Computed values

1. chlorinated monoclinic HfO2(-111), with 9.2 Cl per nm², top Hf atom (originally bonded to 4 O and 3 Cl) carrying 4 OH (the surface has 4 Cl fewer), 1.31 nm² cell: r2SCAN+rVV10 (remark: a state may be metastable; includes the strain of a crowded layer) Bader charge on Hf 2.73 e, combined Bader charge of the ligands -2.72 e, outward atomic displacement of Hf 1.19 angstrom, d_min(Hf–surface) 2.02 angstrom, remaining back-bond count of the Hf atom to the surface 2
2. amorphous HfF4, top Hf atom (originally bonded to 6 F) carrying 4 NMe2 (the surface has 4 F fewer), 1.39 nm² cell: r2SCAN+rVV10 (remark: a state may be metastable; one site of one small amorphous model) Bader charge on Hf 2.56 e, combined Bader charge of the ligands -2.14 e, outward atomic displacement of Hf 2.93 angstrom, d_min(Hf–surface) 2.27 angstrom, remaining back-bond count of the Hf atom to the surface 1
3. fluorinated monoclinic HfO2(-111), with 18.3 F per nm², top Hf atom (originally bonded to 6 F; already out on the surface, 6.3 Å from its lattice site) carrying 3 CH3COO (the surface has 3 F fewer), in a rebuilt form of the surface, 1.31 nm² cell: r2SCAN+rVV10 (remark: includes a rearrangement of the surface; the surface has many rebuilt forms, and lower ones may exist; the surface is metastable, as it has a lower form) Bader charge on Hf 2.85 e, combined Bader charge of the ligands -1.91 e, outward atomic displacement of Hf -0.04 angstrom, d_min(Hf–surface) 2.05 angstrom, remaining back-bond count of the Hf atom to the surface 2
4. amorphous HfOF2, top Hf atom (originally bonded to 6 F) carrying 1 HCOO (the surface has 1 F fewer), 1.39 nm² cell: r2SCAN+rVV10 (remark: one site of one small amorphous model) Bader charge on Hf 2.89 e, combined Bader charge of the ligands -0.71 e, outward atomic displacement of Hf 0.07 angstrom, d_min(Hf–surface) 1.98 angstrom, remaining back-bond count of the Hf atom to the surface 4